Computed values

crystal  space group  method  enthalpy of formation [eV per atom]
C18H12N2O2  P-1  rVV10  -0.19
ordered Sr2Ir2GaSi0.5Ge0.5  I4mm  PBEsol  -0.60